[hybrid DFT (HSE06)] tetragonal yttrium lutetium niobium oxide (YLuNb₂O₈) [#82]: ρ_calc = 6.585 g cm⁻³, average nearest-neighbor distance = 1.939 Å, lattice parameter along the a axis = 5.165 Å, cell parameter along the c axis = 10.92 Å, average distance from Y to its 8 nearest neighbors = 2.349 Å, average distance from Lu to its 8 nearest neighbors = 2.333 Å
[DFT-PBEsol] trirutile Bi₂MgO₆, uniaxial strain ε = +1% along [001] (remark: without LO-TO splitting): highest phonon wavenumber at q = 0 (without LO–TO splitting) = 640 cm-1
[HISS] WMoRuNi [Pmmm]: calculated energy gap = 0.0 eV
[HSEsol] trigonal Nb₂TiSi₂C₅ [#156] (remark: without LO-TO splitting): highest phonon wavenumber at q = 0 (without LO–TO splitting) = 818 cm-1
[hybrid DFT (HSE06)] CdZn5STe5 [Cm]: ρ_calc = 5.416 g cm⁻³, average nearest-neighbor distance = 2.575 Å, lattice parameter along the a axis = 16.02 Å, b lattice parameter = 4.300 Å, cell parameter along the c axis = 10.27 Å, conventional unit-cell parameter β = 105.8 °
[GW (G0W0 from r²SCAN)] ScSeF [C2/m], +2.25% biaxial strain in the (001) plane, other dimensions held: calculated direct band gap = 3.375 eV
[MACE-MPA-0 (machine-learned potential)] cubic V-Mo-Cr compound V₂MoCr [#225], uniaxial strain ε = +1.5% along [110]: atomic volume = 14 Å³/atom
[HISS] tetragonal Ta-Pt compound Ta₃Pt₄ [#139]: lowest zone-center optical phonon frequency (negative if imaginary) = 76.45 cm-1
[HSE12s] tetragonal ordered Hf₀.₅Zr₀.₅SiAs [#99] (remark: doubtful): DOS within ~0.2 eV of E_F = 0.260 states/eV per atom
[vdW-DF-cx] rhombohedral In₃BP₄ [#160]: atomic volume = 23 Å³/atom
[DFT (r2SCAN)] trigonal ordered Zr₀.₅Hf₁.₅AlC [#156], in the ZrNb₃Al₂C₂ lattice: ρ_ph(300 K) in the ab plane = 12.29 μΩ-cm, e-ph resistivity at 300 K (I ∥ c) = 40.46 μΩ-cm, λ_ep = 0.254, electron mean free path at 300 K = 10.17 nm
[DFT-PBEsol] tetragonal rubidium hexachlorotellurate [#87]: E_form = -1.4 eV atom⁻¹; vs experiment: Rb2TeCl6 (Fm-3m): formation enthalpy -1237 kJ/mol, or -1.425 eV/atom (single crystal, 298 K)
[DFT (r2SCAN)] tetragonal Pd-Fe compound PdFe₈ [#139]: E_form = 0.0 eV atom⁻¹
[optB88-vdW] orthorhombic barium lead fluoride (Ba₂PbF₆) [#71], under biaxial strain of -0.8% in the (010) plane: calculated direct band gap = 5.331 eV
[SG4] orthorhombic Cs-Mg-Zn-Bi compound CsMgZn₃Bi₃ [#25]: atomic volume = 29 Å³/atom
[hybrid DFT (HSE06)] BeCdGe2As4 [I-4], +2% uniaxial strain along [001]: calculated direct band gap = 0.991 eV, E(ε) − E(0) = 2.281 meV atom⁻¹, uniaxial tensile stress (negative in compression) = 1.657 GPa